With r²SCAN+rVV10, we obtain for the reaction Ru(dmbd)(CO)2* + H2 → RuH(CO)2(dmbd·H)* on amorphous MoO3 with 4.1 OH per nm² (a model of molybdenum's native oxide), carrying the product of Ru(dmbd)(CO)3 → Ru(dmbd)(CO)2* + CO (1.46 nm² cell) (remark: not checked against measurements; one patch of a glass that a learned potential made; the precursor's own reaction is doubtful) a ΔEr for forming the adsorbed products from the non-interacting reactants of -0.46 eV. With r²SCAN+rVV10, we obtain for the reaction Ru(tmm)(CO)3 → C7H5O3Ru* + H* (by C-H scission; Ru(tmm)(CO)3 = tricarbonyl(trimethylenemethane)ruthenium) at a full inhibitor layer of butyl(dimethylamino)dimethylsilane (bound by SiMe2(nBu)(NMe2) → SiC8H20N* + ½ H2; 1.9 per nm²) on bare Ru(0001) (1.57 nm² cell) (remark: not checked against measurements; no path to this product was searched; the inhibitors move aside, over an unknown barrier) a ΔEr for forming the adsorbed products from the non-interacting reactants of -3.49 eV. Calculations on the reaction MoOCl4 → MoOCl4* (with its Mo=O added across a bond of the surface's Si, which opens) on fluorine-functionalized amorphous SiO2 at a coverage of 4.1 F/nm² (1.45 nm² cell) with HSE06-D3(BJ)//r²SCAN+rVV10 (remark: not checked against measurements; one patch of a glass that a learned potential made; the slab has a lower form) yield a ΔEr for forming the adsorbed products from the non-interacting reactants of 0.06 eV. Calculations on the reaction MoF6 → MoF5* + F* at a full inhibitor layer of butanal (bound by butanal → C4H7O* + ½ H2; 5.9 per nm²), less one molecule per cell, on bare Mo(110) (1.54 nm² cell) with rev-vdW-DF2//r²SCAN+rVV10 (remark: not checked against measurements; other bonds change too; the inhibitors move aside, over an unknown barrier) yield a ΔEr for forming the adsorbed products from the non-interacting reactants of -1.55 eV. Calculations on the reaction C8H18O3P* → C8H17* + HO3P* at a full inhibitor layer of octylphosphonic acid (bound by OctPO3H2 → PC8H18O3* + ½ H2; 5.4 per nm²) on clean (111) facet of Cu (1.48 nm² cell) with optB88-vdW//r²SCAN+rVV10 (remark: r2SCAN+rVV10 missed its lab check on layers' densities and losses; other bonds change too; the products may lie far above their lowest places) yield a ΔE_rxn (adsorbed products) of 2.37 eV. With r²SCAN+rVV10, we obtain for the reaction C2H5O* → C2H4O + H* at a full inhibitor layer of ethanol (bound by EtOH → C2H5O* + ½ H2; 6.7 per nm²) on bare (100) face of TiN (1.78 nm² cell) (remark: this method missed its lab check on layers' densities and losses; other bonds change too; the reference surface relaxed to a lower form) a ΔE_rxn (adsorbed products) of 1.67 eV, a reaction energy to the separated products of 2.98 eV and an energy required to desorb the gaseous product of 1.31 eV. With ωB97M-V//r²SCAN+rVV10, we obtain for the reaction O-H* + MoOCl4 → O-MoOCl3* + HCl on amorphous HfO2 with 6.7 OH per nm² (1.19 nm² cell) (remark: not checked against measurements; one patch of a glass that a learned potential made) an E(separated products) − E(separated reactants) of -1.73 eV. Calculations on the reaction Ru(EtCp)2 → C14H17Ru* + H* (by C-H scission; Ru(EtCp)2 = bis(ethylcyclopentadienyl)ruthenium) at a full inhibitor layer of butanethiol (bound by BuSH → C4H9S* + ½ H2; 6.1 per nm²), less one molecule per cell, on clean (110) facet of W (1.48 nm² cell) with optB88-vdW//r²SCAN+rVV10 (remark: not checked against measurements; the reference layer relaxed to a lower form) yield a ΔEr for forming the adsorbed products from the non-interacting reactants of 0.33 eV. Calculations on the reaction Mo(cht)(CO)3 → Mo(cht)(CO)2* + CO (Mo(cht)(CO)3 = tricarbonyl(cycloheptatriene)molybdenum) on wurtzite CoO(0001) with 5.7 bridging OH per nm² (a model of cobalt's native oxide) (1.40 nm² cell) with HSE06-D3(BJ)//r²SCAN+rVV10 (remark: not checked against measurements) yield a ΔEr for forming the adsorbed products from the non-interacting reactants of 0.63 eV, an E(separated products) − E(separated reactants) of 1.17 eV, an annealed-surface reaction energy, separated reactants to separated products of 0.22 eV and an energy required to desorb the gaseous product of 0.54 eV. With rev-vdW-DF2//r²SCAN+rVV10, we obtain for the reaction Cl* + RuO4 → RuO4Cl* (bound by one of its O in the place of that Cl) on β-Si3N4(0001) terminated with 6.0 Cl/nm² and 6.0 NH/nm² (1.50 nm² cell) (remark: not checked against measurements) a ΔEr for forming the adsorbed products from the non-interacting reactants of 0.23 eV. With HSE06-D3(BJ)//r²SCAN+rVV10, we obtain for the reaction Mo(CO)6 → Mo(CO)5* + CO on Si(100)(2×1) saturated with one NH2/H pair per dimer (all NH2 on one side of the row) (1.18 nm² cell) (remark: not checked against measurements) a ΔEr for forming the adsorbed products from the non-interacting reactants of -0.01 eV, an E(separated products) − E(separated reactants) of 0.16 eV and an energy required to desorb the gaseous product of 0.17 eV. Calculations on the reaction Ru(dmbd)(CO)3 → RuC9H10O3* (in which the surface's O-H bond parts; Ru(dmbd)(CO)3 = tricarbonyl(2,3-dimethylbutadiene)ruthenium) on hydroxylated (0001) face of hexagonal wurtzite ZnO with OH in bridging positions at 5.6 groups per nm² (1.08 nm² cell) with HSE06-D3(BJ)//r²SCAN+rVV10 (remark: not checked against measurements; the polar slab has an unscreened field) yield a ΔE_rxn (separated reactants → adsorbed products, surface annealed) of -1.47 eV.